Calculated properties

At the DFT (PBE) level, the (11-20) surface of Ga2AlP2As (P3m1) (7.9 Å film) shows a conduction band minimum below the vacuum level of 4.10 eV. Measurements on SiC (4H, P63mc) find an electron affinity of 3.17 eV. At the DFT (PBEsol) level, the (100) surface of SiC (Ama2) (8.6 Å film) shows a conduction band minimum below the vacuum level of 5.02 eV. At the HSE06@PBE level, a (100)-oriented film of BaHCl (barium hydride chloride) (thickness ≈ 9 Å) shows a conduction band minimum below the vacuum level of 0.95 eV. Experiment gives V2O5 (Pmmn) an electron affinity of 6.46 eV. At the hybrid DFT (HSE06) level, the (010) surface of α-V2O5 (Pmmn) (17.3 Å film) shows a conduction band minimum below the vacuum level of 5.24 eV. According to DFT (r2SCAN), the (11-20) surface of B2NP (P3m1) (7.2 Å film) has a conduction band minimum below the vacuum level of 3.77 eV. At the DFT (PBEsol) level, the (110) facet of tetragonal ScAlN2 (No. 123) (6.4 Å thick film) shows a conduction band minimum below the vacuum level of 2.34 eV. Experimentally, TiO2 (rutile, P42/mnm) has an electron affinity of 4 eV (single crystal, derived from Au barrier height, assuming effective mass 9 m0, Au Schottky barrier). At the DFT-LDA level, the (100) surface of TiO2-II (Pbcn) (9.0 Å film) shows a conduction band minimum below the vacuum level of 5.69 eV. At the HSE06@PBE level, the (11-20) facet of trigonal CdHgZnS3 (No. 156) (4.0 Å thick film) shows a conduction band minimum below the vacuum level of 3.67 eV. At the HSE06@PBE level, a 2D sheet of rhombohedral BiSbTe3 (No. 160) (1 monolayer) (remark: doubtful) shows a conduction band minimum below the vacuum level of 4.05 eV. At the WC level, the (010) facet of orthorhombic Ga2AlAsSb2 (No. 44) (4.2 Å thick film) shows a conduction band minimum below the vacuum level of 3.68 eV. At the DFT (PBEsol) level, the (110) facet of diamond-cubic germanium (6.0 Å thick hydrogen-passivated film) shows a conduction band minimum below the vacuum level of 3.43 eV. In the lab, BN (cubic, F-43m) shows an electron affinity of -0.3 eV. According to DFT-LDA, a 2D sheet of hexagonal BN (boron nitride) (No. 187) (3L) has a conduction band minimum below the vacuum level of 1.75 eV. According to PBE+D3, the (001) facet of monoclinic InGaAlN3 (No. 4) (14.7 Å thick film) has a conduction band minimum below the vacuum level of 4.29 eV. According to RPBE, the (001) facet of cubic zirconium oxysulfide (5.7 Å thick film) has a conduction band minimum below the vacuum level of 3.12 eV. According to r2SCAN+rVV10, a 2D sheet of rhombohedral InGaS2 (No. 160) (4L) (remark: doubtful) has a conduction band minimum below the vacuum level of 5.52 eV. According to DFT (PBEsol), the (110) facet of antifluorite sodium selenide (No. 225) (19.3 Å thick film) has a conduction band minimum below the vacuum level of 2.68 eV.